rev-vdW-DF2 run on the reaction Rh(acac)(CO)2* → Rh(CO)2* + acac* on Rh(111) precovered with 7.6 CO per nm², 1.57 nm² cell, acac: acetylacetonate (remark: this method missed its lab check on clean surfaces' barriers; the barrier may be far too high, as the path may not begin at the reactant's lowest pose; the barrier may be far too high, as the top wasn't joined to the reactant; no saddle, as the path falls straight to the products) finished: energy of the highest point on the proposed path relative to the adsorbed reactant = 1.34 eV, E_max(proposed path) − E(gas-phase reactant) = -1.04 eV
optB88-vdW//rev-vdW-DF2 run on the reaction Si2H6* → 2 SiH3* on Ni/Si-terminated NiSi(111) precovered with 1.9 (EtCp) per nm², 1.54 nm² cell (remark: the same calculation in rev-vdW-DF2 missed its lab check on clean surfaces' barriers; the barrier may be far too high, as the top wasn't joined to the reactant; no saddle, as the path falls straight to the products) finished: energy of the highest point on the proposed path relative to the adsorbed reactant = 0.84 eV, energy at the proposed path's maximum minus that of the non-interacting adsorbed products = 2.21 eV
r2SCAN+rVV10//rev-vdW-DF2 run on reaction Al(dmap)(CH3)* → Al(dmap)* + CH3* on Al-terminated NiAl(100), dmap: 1-dimethylamino-2-propoxide (remark: the same calculation in rev-vdW-DF2 missed its lab check; no saddle was found on the path) finished: energy of the highest point on the proposed path relative to the adsorbed reactant = 0.07 eV
r2SCAN+rVV10//rev-vdW-DF2 run on reaction AlH3(N(CH3)3)* → AlH3* + N(CH3)3* on Al/Ir-terminated IrAl(110) precovered with 15.6 Ir per nm², surface cell area 1.02 nm² (remark: the same calculation in rev-vdW-DF2 missed its lab check on clean surfaces' barriers; a bond is so stretched that an adsorbate may be little more than its pieces; an adsorbed state may be short-lived; it may split as it lands; no saddle, and the path may rise further) finished: energy of the highest point on the proposed path relative to the adsorbed reactant = 2.21 eV
r2SCAN+rVV10//rev-vdW-DF2 run on decomposition of SiH3CH3* to SiH2CH3* + H* over silicon-terminated tetragonal WSi2(112) with preadsorbed tungsten (18.5 atoms/nm²), surface cell area 1.24 nm² (remark: the same calculation in rev-vdW-DF2 missed its lab check on clean surfaces' barriers; an adsorbed state may be short-lived; it may split as it lands; the barrier may be far too high, as the path may not begin at the reactant's lowest pose; the layer is metastable; the barrier may be far too high, as the top wasn't joined to the reactant; no saddle, as the path falls straight to the products) finished: energy of the highest point on the proposed path relative to the adsorbed reactant = 0.54 eV
rev-vdW-DF2 run on reaction Mo(CO)5* → Mo(CO)4* + CO* on Mo/Si-terminated tetragonal MoSi2(110) (remark: this method missed its lab check; a pose with a barely broken bond is lower; the barrier may be far too high, as the path may not begin at the reactant's lowest pose; no saddle, as the path falls straight to the products) finished: energy of the highest point on the proposed path relative to the adsorbed reactant = 0.30 eV
rev-vdW-DF2 run on reaction O2* → 2 O* on Si/Ti-terminated C54-TiSi2(131) (axes a < b < c) (remark: this method missed its lab check; it probably has a faster way to split; no saddle, as the path falls straight to the products; the top lies below the separated reactants or products) finished: energy of the highest point on the proposed path relative to the adsorbed reactant = -0.03 eV, E_max(proposed path) − E(gas-phase reactant) = -3.23 eV
RPBE//rev-vdW-DF2 run on reaction AlH(CH3)2* → AlH(CH3)* + CH3* on Al-terminated RuAl(100) precovered with 3.1 (Cp) per nm², surface cell area 1.61 nm² (remark: an adsorbed state may be short-lived; no saddle, and the path may rise further) finished: energy of the highest point on the proposed path relative to the adsorbed reactant = 0.95 eV
rev-vdW-DF2 run on reaction Cu(CH3N(CH2)CH2CH(CH3)O)(dmap)* → Cu(dmap)* + CH3N(CH2)CH2CH(CH3)O* on Al/Cu-terminated θ-CuAl2(101), dmap: 1-dimethylamino-2-propoxide (remark: this method missed its lab check; the surface itself rearranges; no saddle was found on the path; the top lies below the separated reactants or products) finished: energy of the highest point on the proposed path relative to the adsorbed reactant = -0.03 eV
rev-vdW-DF2 run on dissociation of adsorbed SiH2I into adsorbed SiH2 and I on the Si/Ti-terminated Ti5Si3(0001) surface (remark: this method missed its lab check; the program warned about an electronic state; a lower path, on which other bonds change too, may exist; a much lower path may exist; no saddle was found on the path) finished: energy of the highest point on the proposed path relative to the adsorbed reactant = 1.06 eV
rev-vdW-DF2 run on Ir(acac)(ads) → Ir(ads) + acac(ads) on Ir(100), acac: acetylacetonate (remark: this method missed its lab check; no saddle was found on the path) finished: energy of the highest point on the proposed path relative to the adsorbed reactant = 0.81 eV
RPBE//rev-vdW-DF2 run on the reaction HCOOH* → COOH* + H* on Ru(10-15) precovered with 1.8 (Cp) per nm², 1.69 nm² cell (remark: no saddle, as the path falls straight to the products) finished: energy of the highest point on the proposed path relative to the adsorbed reactant = 0.02 eV, energy at the proposed path's maximum minus that of the non-interacting adsorbed products = 0.64 eV
optB88-vdW//rev-vdW-DF2 run on the reaction AlCl3* → AlCl2* + Cl* on Al-terminated Al3Ta(110) precovered with 8.6 Cl per nm², 1.4 nm² cell (remark: the same calculation in rev-vdW-DF2 missed its lab check on clean surfaces' barriers; the surface itself rearranges; the layer rearranges into a higher form than its reference, and a lower one may exist; an adsorbed state may be short-lived; the layer has a lower arrangement that the search missed; the barrier may be far too high, as the path may not begin at the reactant's lowest pose; may include a further rebuilding of the surface; no saddle, and the path may rise further) finished: energy of the highest point on the proposed path relative to the adsorbed reactant = 1.44 eV
RPBE//rev-vdW-DF2 run on reaction AlH3(N(CH3)3)* → AlH3* + N(CH3)3* on Al-terminated Al3Ti(110) precovered with 3.6 CH3CH(CH3)O per nm², surface cell area 1.4 nm² (remark: the layer rearranges into a higher form than its reference, and a lower one may exist; the barrier may be far too high, as the top wasn't joined to the reactant; no saddle, as the path falls straight to the products; the reactant is unbound in this method, so this means little) finished: energy of the highest point on the proposed path relative to the adsorbed reactant = 0.14 eV
rev-vdW-DF2 run on SiH2I2* ⟶ SiH2I* + I* on a 3.4 nm⁻² EtCp-precovered, Si-terminated CoSi2(111) surface, surface cell area 1.49 nm² (remark: this method missed its lab check on clean surfaces' barriers; the layer has a lower arrangement that the search missed; a lower path may have been missed; no saddle, and the path may rise further) finished: energy of the highest point on the proposed path relative to the adsorbed reactant = 2.20 eV, E_max(proposed path) − E(gas-phase reactant) = 1.72 eV
r2SCAN+rVV10//rev-vdW-DF2 run on the reaction Al(CH3CH(CH2)CH3)2(CH3O)* → Al(CH3CH(CH2)CH3)(CH3O)* + CH3CH(CH2)CH3* on Al-terminated D023-ZrAl3(110) (remark: the same calculation in rev-vdW-DF2 missed its lab check; no saddle, as the path falls straight to the products; the top lies below the separated reactants or products) finished: energy of the highest point on the proposed path relative to the adsorbed reactant = -0.01 eV, E_max(proposed path) − E(gas-phase reactant) = -2.43 eV
r2SCAN+rVV10//rev-vdW-DF2 run on decomposition of SiBrI* to SiBr* and I* on the Sc/Si-terminated (010) surface of ScSi indexed with c < a < b (remark: the same calculation in rev-vdW-DF2 missed its lab check; no saddle was found on the path; further bonds break past the saddle) finished: energy of the highest point on the proposed path relative to the adsorbed reactant = 0.20 eV
r2SCAN+rVV10//rev-vdW-DF2 run on dissociation step *Zn(C2H5)2 → *Zn(C2H5) + *C2H5 on F/Mo(110) with 10.7 F atoms per nm² already on the surface, surface cell area 1.12 nm² (remark: the same calculation in rev-vdW-DF2 missed its lab check on clean surfaces' barriers; the layer rearranges into a higher form than its reference, and a lower one may exist; an adsorbed state may be short-lived; the layer has a lower arrangement that the search missed; no saddle, as the path falls straight to the products) finished: energy of the highest point on the proposed path relative to the adsorbed reactant = 0.14 eV
RPBE//rev-vdW-DF2 run on reaction SiHCl3* → SiCl3* + H* on Si-terminated NiSi2(111) precovered with 5.2 CH2CHCH2 per nm², surface cell area 1.15 nm² (remark: the surface itself rearranges; the layer has a lower arrangement that the search missed; the search may have missed a lower arrangement of the layer; no saddle was found on the path; the reactant is unbound in this method, so this means little) finished: energy of the highest point on the proposed path relative to the adsorbed reactant = 1.46 eV
optB88-vdW//rev-vdW-DF2 run on NbF5* → NbF4* + F* on Si-terminated NbSi2(10-12) with 13.7 F nm⁻² preadsorbed, surface cell area 1.53 nm² (remark: the same calculation in rev-vdW-DF2 missed its lab check on clean surfaces' barriers; the surface itself rearranges; an adsorbed state may be short-lived; it may split as it lands; the layer rearranges into a higher form than its reference, and a lower one may exist; may include a further rebuilding of the surface; no saddle, and the path may rise further) finished: energy of the highest point on the proposed path relative to the adsorbed reactant = 2.69 eV
rev-vdW-DF2 run on Hf(HCl)(NH)Cl3* formation from Hf(NH2)Cl4* on Hf/N-terminated HfN(100) (remark: this method missed its lab check; no saddle was found on the path) finished: energy of the highest point on the proposed path relative to the adsorbed reactant = 1.83 eV
optB88-vdW//rev-vdW-DF2 run on the reaction Co(tmeda)Cl2* → Co(tmeda)Cl* + Cl* on Co(0001), tmeda: tetramethylethylenediamine (remark: the same calculation in rev-vdW-DF2 missed its lab check; a bond is so stretched that an adsorbate may be little more than its pieces; the path may not begin at the reactant's pose; it probably has a faster way to split; no saddle was found on the path; further bonds break past the saddle) finished: energy of the highest point on the proposed path relative to the adsorbed reactant = 0.10 eV